Computed values

With r2SCAN meta-GGA, we obtain for Er₄Ge₆Os₇ in No. 229 a 5d-projected electron count per Er site in the occupied bands of 2.2, a band center ε_5d − EF of occupied Er states of -3.08 eV, a 5d-projected electron count per Os site in the occupied bands of 7.1, a band center ε_5d − EF of occupied Os states of -2.37 eV, a 4s-projected electron count per Ge site in the occupied bands of 1.3 and a band center ε_4s − EF of occupied Ge states of -9.15 eV.
Calculations on Ba₂Ga₃PdZn₄ in No. 115 with r2SCAN meta-GGA yield a 11 component of the elastic stiffness tensor in Voigt notation of 98.4 GPa, a 12 component of the elastic stiffness tensor in Voigt notation of 24.4 GPa, a 13 component of the elastic stiffness tensor in Voigt notation of 44.8 GPa, a 33 component of the elastic stiffness tensor in Voigt notation of 70.4 GPa, a 44 component of the elastic stiffness tensor in Voigt notation of 30.0 GPa and a 66 component of the elastic stiffness tensor in Voigt notation of 17.5 GPa.
With r2SCAN meta-GGA, we obtain for VCr2C in Cmcm a plasma energy of 3.59 eV, an rms electron group velocity at EF of 2.60 ×10⁵ m/s, a ρ·λ of 10.8 ×10⁻¹⁶ Ω m², a lowest Drude plasma frequency of 2.82 eV, a maximum plasma frequency of 4.45 eV and a ρλ along the most favorable axis of 7.56 ×10⁻¹⁶ Ω m².
With r2SCAN meta-GGA, we obtain for Rh₂Si₃Y₂ in No. 63 an Y 4d projected DOS at the Fermi level (states/eV per Y atom) of 0.61, a Rh 4d projected DOS at the Fermi level (states/eV per Rh atom) of 0.57 and a Si 3p projected DOS at the Fermi level (states/eV per Si atom) of 0.26.